Within B3LYP-D4/C-PCM with no outer waters, [Ce(HPO4)(H2PO4)(H2O)4] (solvent: water) (distorted pentagonal bipyramidal, doublet, ligand bound by 3 phosphoryl O, protonated at phosphoryl O ×3; ligand, in any protonation state: phosphate) is found to have a shortest Ce–O bond length to the ligand's phosphoryl O atoms of 2.379 Å, a longest Ce–O_phosphoryl bond length of 2.578 Å, a shortest Ce–O(water) distance of 2.553 Å and a longest Ce–OH2 bond length of 2.590 Å.
Within HISS, the H_i–N_i pair in wurtzite gallium nitride (total spin moment of 1 μB in the +1 charge state and 0 μB in the 0 charge state) (remark: such values missed their lab check) is found to have a free-to-bound emission linewidth at 0 K (electron capture in charge state +1) of 0.44 eV and a spectral width of the emission at T = 0 K (h⁺ capture, initial q = 0) of 0.52 eV.
a single Ni atom adsorbed on a two-monolayer pseudomorphic Ni film on Ru(0001) was studied in DFT-PBEsol (remark: the added element's arrangement is assumed), where its distance to the closest Ni atom at the transition state for the easiest surface hop equals 2.18 Å, its vertical distance above the clean surface's outermost atom at the saddle of the minimum-barrier hop equals 0.13 Å, its q_Bader at the saddle point of the easiest hop equals -0.10 e and its adatom spin moment magnitude (Hirshfeld) at the lowest-barrier hopping saddle point equals 0.70 μ_B.
Within DFT-PBEsol, W randomly substituted for Zr in zirconium nitride (space group Fm-3m) (concentration 6% on the zirconium sublattice, 2.9 per 100 sites overall) is found to have a DOS at EF of 0.32 states/(eV atom).
Within r2SCAN+rVV10 on rev-vdW-DF2 geometries, an ordered monolayer of the carboxylic acid C9H18O2 (R-COOH → RCOO* + ½ H2, R = octyl) on pristine Pd(111) (remark: this kind of calculation missed its lab check; r2SCAN+rVV10's magnetism here may be an artefact) is found to have a most stable coverage by energy per molecule (among 3.81, 4.36 and 5.09) of 3.81 molecules/nm².
A surface N atom (bonded to 4 Al; 0.1 Å below the adsorbate-free surface's top heavy atom) beside reacted TaCl5 (split into Cl4Ta (on Al and N) and Cl (on Al)) on clean (10-10) surface of AlN (surface coverage 1.08 nm⁻²) was studied in r2SCAN+rVV10 (remark: other products may be lower), where its shortest N-Al bond distance equals 1.87 Å and its maximum N–Al bond length equals 1.90 Å.
Mn substituting for Si at the (111) twin boundary in MnP-type NiSi (one solute atom per 1.14 nm²) was studied in DFT (r2SCAN) (remark: not checked against measurements; the cut leaves faces that lie above the crystal's plain ones), where its change in ideal work of separation per segregant atom, Rice-Wang thermodynamic model, segregant remaining at its as-fractured site (negative if embrittling) equals -0.42 eV, its change in work of separation per unit area (solute left in its as-cleaved position) equals -0.06 J/m2 and its free-surface segregation energy ΔE_seg^FS in NiSi, relative to the solute on a substitutional bulk site, with the solute where cleavage leaves it (negative = segregation favored) equals -0.41 eV.
Within DFT (r2SCAN), a Ga atom (neighbours O at 1.85, 1.85 and 1.88 Å; nearest metal Ga at 2.78 Å; 1.86 Å from the defect) with the most spin in its sphere at an O vacancy holding one H (charge 0; as H on metal; the missing O was bonded to 1 Ga and 2 Zn; nearest metals Zn at 1.8 Å, Ga at 1.9 Å, Zn at 2.0 Å, Zn at 2.7 Å and Zn at 3.3 Å) in amorphous-phase InGaZnO4 (remark: a learned potential made the glass; it may ionize in a larger cell; this form is never the stable one in HSE06) is found to have a s-projected atomic spin population (PAW sphere) of 0.126 electrons, a p-electron spin moment of the atom within its PAW sphere of 0.121 electrons and a d spin density integrated over the atom's PAW sphere of 0.004 electrons.
An O atom (bonded to C and Al, and to Si of the surface) of intact adsorbed AlMe2(OiPr) on F-covered Si(100)-p(2×1) with all dimers doubly occupied (one F per dimer Si) (surface coverage 0.85 nm⁻²) was studied in r2SCAN on r2SCAN+rVV10 geometries (remark: at best metastable, as a reacted form is lower), where its Bader atomic charge q(O) in the electronic ground state equals -1.43 e, its O Bader charge (core-hole state, incl. hole charge) equals -0.87 e and its ΔN_Bader of the adsorbate (core-hole state minus ground state, overestimates charge transfer) equals 0.17.
Within hybrid DFT (HSE06), the Sn_Si–O_i pair in low quartz (silica) (ground-state configuration in each charge state) (remark: the supercell may bias an open shell's anisotropy; not checked against measurements) is found to have a CTL (+1/0) referenced to the valence band edge, cell volume changed hydrostatically by -1.5% of 1.756 eV, a CTL (+1/0) referenced to the valence band edge, cell volume changed hydrostatically by +1.5% of 1.736 eV, a (+1/0) charge transition level above the VBM at -2% biaxial strain in the (001) plane of 1.705 eV, a (+1/0) charge transition level above the VBM at +2% biaxial strain in the (001) plane of 1.725 eV, a defect level E(+1/0) − Ev in the most stable orientation, uniaxially stressed along [100] to -1% strain of 1.793 eV and a defect level E(+1/0) − Ev in the most stable orientation, uniaxially stressed along [100] to +1% strain of 1.767 eV.
acidic Zr–N hydrolysis of ZrF3-NHZr(OH)3 (oxidized Zr nitride surface cluster) with H3O⁺(aq) (3 additional explicit water molecules, 1 M etchant, hydrolysis) was studied in LC-ωPBE-D3(BJ)/SMD//B3LYP-D4 (remark: this method missed its lab check; includes the metal's uptake of water; the metal may hold too few waters; forms with a further bridge, which can be much lower, were left out), where its reactant-complex free energy at 25 °C, referenced to the free reactants equals -189.6 kJ/mol and its TS Gibbs energy relative to the separated reactants at 25 °C (Zr-N breaks, H transfers) equals -121.8 kJ/mol.
Within HSE06 ΔSCF, a Si atom (bonded to 4 O at 1.58 to 1.67 Å; 2.8 Å from the defect's centre; 1.8 Å into the amorphous SiO2 from the interface) at an N vacancy with added 2 H (charge +3; 0.3 Å into the amorphous SiO2 from the interface) in a stack of SiO2 on (1-100) GaN (remark: atoms' shifts narrowly missed their lab check; one small model of the interface; atoms move off their sites; the passivant doesn't stay bonded at the defect; a lower structure may be missing; the frozen core made Si's shifts 12% too large in test molecules) is found to have a ΔEB(Si 2p) relative to the same atom in the defect-free system of 1.74 eV.
Within BEEF-vdW on rescaled rev-vdW-DF2 geometries, interstitial H in the Mo(111) subsurface (5 H* per cell, areal density 9.7 nm⁻², weakest-binding one moved to its minimum-energy site in the first 2.15 Å under the surface, other H* staying adsorbed) (remark: the same calculation in rev-vdW-DF2 missed its lab check on pure metals) is found to have a relative energy vs. surface H of 0.95 eV.
near-interface O vacancy in HfSiO4/Si(001) (1.2 Å deep in amorphous HfSiO4, measured from interface 2, the lower (001) face of Si, at a site with 1 Hf and 1 Si nearest neighbours) was studied in TASK (remark: one site in one model; shallow levels aren't counted), where its charge state of lowest formation energy over the whole Si band gap equals 0.00 e.
Au replacing W at a ⟨100⟩ dislocation of edge character in tungsten (space group Im-3m) (b = ⟨100⟩, ξ ∥ ⟨011⟩, (011) glide plane, defect repeated periodically every 8.9 Å along the line) was studied in DFT-PBEsol (remark: the same calculation in r2SCAN missed its lab check), where its Eb to the dislocation, positive if attractive equals 1.95 eV.
a single N2 molecule on free-standing 1H-MoS2 monolayer with a nearest top-bottom pair of S vacancies (at the top of the permeation barrier) was studied in r2SCAN+rVV10 (remark: the gas bonds to the opening on its way, and may stay there; the molecule can also react with the sheet), where its highest harmonic normal-mode frequency of the guest with all host atoms fixed equals 2333 cm-1, its 2nd largest harmonic wavenumber from the guest-only partial Hessian (sheet frozen) equals 377 cm-1, its harmonic wavenumber ν̃ of the 3rd highest guest mode (rigid sheet) equals 272 cm-1, its adsorbate harmonic frequency with the sheet frozen (4th highest mode) equals 109 cm-1 and its imaginary frequency along the reaction coordinate with the sheet fixed equals 129 cm-1.